Calculated properties

With DFT-r2SCAN, we obtain for an O atom (bonded to 1 Ga and 2 Zn; 3.71 Å from the defect) at interstitial H (charge +1; as a hydroxyl; nearest metals Ga at 2.4 Å, Zn at 2.5 Å, Zn at 2.7 Å, Zn at 2.7 Å and Zn at 3.2 Å) in low-density a-InGaZnO₄ (ρ = 4.75 g/cm³) (remark: not checked against measurements; a learned potential made the glass; without the cell's charged background, about 0.2 eV higher per unit of positive charge; with the core hole its sign may differ) an initial-state O 1s core-level binding energy shift relative to the O average in the defect-free film of -0.21 eV and an O 1s binding energy shift in the initial-state approximation, relative to the same atom without the defect of 0.14 eV. Calculations on CHCHO adsorbed on the Rh(111) surface with rev-vdW-DF2 (remark: this method missed its lab check) yield a ΔE_f (vs. CH₄(g), H₂O(g), H₂(g)) of 2.15 eV. Calculations on an O atom (bonded to 2 In and 1 Ga at 1.84 to 2.15 Å) in amorphous oxide with a metal composition of In:Ga:Zn = 2:2:1 (quenched sample no. 4, free of defects) with HSE06 on r2SCAN geometries (remark: such values missed their lab check; a learned potential made the glass) yield an oxygen-17 quadrupolar coupling C_Q of 5.02 MHz. With harmonic transition-state theory on r2SCAN+rVV10//rev-vdW-DF2, we obtain for SiClF₂_ads → SiClF_ads + F_ads on silicon-terminated tetragonal MoSi₂(112) (remark: the same calculation in rev-vdW-DF2 missed its lab check on barriers; the saddle has no imaginary mode on a rigid slab) a base-10 logarithm of the forward reaction rate constant in s⁻¹ at 200 °C of 7.7, a base-10 logarithm of the forward reaction rate constant in s⁻¹ at 300 °C of 8.5, a base-10 logarithm of the forward reaction rate constant in s⁻¹ at 400 °C of 9.0 and a log10 of the reverse rate constant in s⁻¹ at 300 °C, per site at unit coverages of 7.4. Calculations on the Ir(C) defect in 3C-carborundum in F4̄3m, cubic (q = +1, n_def = 1 × 10²⁰ cm⁻³, no scattering by free carriers) with HSE06 (partly with r2SCAN force constants) + T-matrix and Boltzmann transport (remark: the same calculation in r2SCAN missed its lab check on dopants that give free carriers; from a small supercell, whose images affect the defect strongly) yield an average phonon-defect relaxation rate 1/τ at 2 THz, mass mismatch only of 4.5 ns⁻¹, an average phonon-defect relaxation rate 1/τ at 3 THz, mass mismatch only of 61 ns⁻¹, an average phonon-defect relaxation rate 1/τ at 4 THz, mass mismatch only of 810 ns⁻¹, an average phonon-defect relaxation rate 1/τ at 6 THz, mass mismatch only of 130 ns⁻¹, an average phonon-defect relaxation rate 1/τ at 8 THz, mass mismatch only of 66 ns⁻¹ and an average phonon-defect relaxation rate 1/τ at 12 THz, mass mismatch only of 78 ns⁻¹. With optB88-vdW//r2SCAN+rVV10, we obtain for the reaction [C6H5N]H* + HfCl4 → [C6H5N]HfCl3* + HCl at a full inhibitor layer of aniline (bound by aniline → C6H6N* + ½ H2; 2.0 per nm²) on clean Co(0001) surface (1.47 nm² supercell) (remark: not checked against measurements; from a constrained structure, not a true saddle; the true top may be higher) an apparent barrier (transition state vs. separated reactants) of -0.70 eV and a transition-state energy relative to the adsorbed state of 1.24 eV. With DD-r2SCAN, we obtain for the Coᵢ defect in monoclinic hafnium dioxide (N↑ − N↓ equivalent to 0 μB at q = -1 and 1 μB at q = -2) (remark: one charge is never the lowest (negative U); the host also self-traps holes; such values missed their lab check) a vertical luminescence energy for valence-band hole capture, initial defect charge -2 of 3.98 eV. Calculations on the fourth transition state in the aqueous cleavage of the Si-O bond of Si(NH2)2(OH)-OSiH3 (a cluster model of silicon oxynitride) by acid hydrolysis with H3O⁺ (3 further explicit waters, etchant at 1 mol/L, associative path; at this point: Si-O forms) with B3LYP-D4/C-PCM yield an internuclear distance of the scissile Si–O bond to the leaving group of 1.670 angstrom, a magnitude of the imaginary vibrational frequency of 93 1/cm, an incipient Si–O bond length of 2.451 angstrom and an angle θ between the incipient bond and the bond to the leaving group (LG) of 178 degrees. With HISS, we obtain for near-interface Si dangling bond (back bonds: 2 Si, 1 O) in a HfO₂/SiO₂/Si(001) stack (0.5 Å into the Si from interface 4, the lower (001) face of Si against SiO2, total charge 0, reaction: Si-H + NH3 → Si-NH2 + H2) (remark: one path at one site in one model; the molecule starts bonded to another atom; the products have a lower arrangement; not checked against measurements) a ΔE_rxn of 1.71 eV. With BEEF-vdW on rev-vdW-DF2 geometries, we obtain for an ordered monolayer of the phosphonic acid C11H25O3P (R-PO(OH)2 → RPO3H* + H*, R = undecyl, H* on a surface anion) on (001) face of bare monoclinic WO₃ (remark: this kind of calculation missed its lab check; at one density or more, protons moved, so the layer isn't quite the equation's product) a packing density with the lower energy per molecule (1.84 vs. 3.69) of 1.84 molecules/nm². Calculations on the adsorbed product of the step C5H5* → C5H4* + H* (earlier: Cp is adsorbed alone) on clean Mo(110) surface (areal coverage of 0.89 per square nanometer) with r2SCAN on r2SCAN+rVV10 geometries (remark: the product may have lower forms) yield a work function of the adsorbate-covered surface of 4.09 eV. With DFT-r2SCAN, we obtain for N_O in amorphous In-Ga-Zn-O (In:Ga:Zn = 3:1:2) (at the oxygen site whose three bonds to indium measured 2.03, 2.05 and 2.08 Å before defect formation) (remark: a learned potential made the glass; not checked against measurements, and a related check on crystals missed; a single hole may be bound too weakly; one site in one model; the holes would rather be in the valence band) a donor level (0/+1) below E_c of 1.54 eV and a donor level (0/+1) above E_v of -0.40 eV. With transition-state theory on HSE06-D3(BJ)//r2SCAN+rVV10 with a ωB97M-V cluster correction, we obtain for the etch step (*N)2(*NH)Si(OH) + HF(g) → (*N)2SiF(OH)···*NH2 (HF adding across the Si-N back bond (to *NH), with a neighbouring group of the surface as the proton's relay) on β-phase Si₃N₄ (0001) surface functionalized with OH at 6.0 groups/nm² and NH at 6.0 groups/nm² (1.50 nm² surface cell) (remark: r2SCAN+rVV10 missed its lab check on barriers; the surface is metastable, as it has a lower form) a base-10 logarithm of the reaction rate in s⁻¹ per unoccupied site, starting from the gaseous reactant at 1 Torr and 25 °C of -9.8, a base-10 logarithm of the reaction rate in s⁻¹ per unoccupied site, starting from the gaseous reactant at 1 Torr and 250 °C of -4.6, a base-10 logarithm of the reaction rate in s⁻¹ per unoccupied site, starting from the gaseous reactant at 1 Torr and 600 °C of -1.9, a log10(k/s⁻¹) for barrier crossing from the adsorbed state at 25 °C of -6.3, a log10(k/s⁻¹) for barrier crossing from the adsorbed state at 250 °C of 1.7 and a log10(k/s⁻¹) for barrier crossing from the adsorbed state at 600 °C of 6.0. Calculations on the conversion of [WOF₃(OH)(H₂O)] to [WOF₄(H₂O)] in water with uptake of HF and release of H₂O with r2SCAN-D4/SMD//B3LYP-D4 with no outer waters (remark: not checked against measurements, and ωB97M-V/SMD's mean absolute error on binding constants is 8.1 log units) yield a log K value for the reaction at 25 °C of 2.3. Calculations on the intermediate state in Sc-N bond cleavage by F⁻(aq) in ScN modeled as the cluster Sc(OH)₂(H₂O)-NHSc(OH)₂(H₂O) (3 further explicit waters, etchant at 1 mol/L, a path on which the metal first binds the new group; at this point: with the bond whole and a new group other than water on the metal) with ωB97M-V/SMD//B3LYP-D4 yield a WBI of the Sc–N bond to the leaving group of 0.37, a charge of the central Sc in Knizia's intrinsic atomic orbital scheme of 1.34 e, an IAO-derived partial atomic charge on the N being displaced of -1.04 e and a WBI(Sc–F, new bond) of 0.57. With r2SCAN+rVV10, we obtain for Sb_S point defect in suspended monolayer 1T-SnS₂ (remark: the same atoms are lower as another defect; such values missed their lab check) a double donor level (+1/+2) above E_v of 0.06 eV, a double donor level (+1/+2) below E_c of 1.90 eV, a (+2/+1) transition level referenced to vacuum of -7.06 eV, a donor level (0/+1) above E_v of 0.85 eV, a donor level (0/+1) below E_c of 1.10 eV and a (+1/0) transition level referenced to vacuum of -6.26 eV.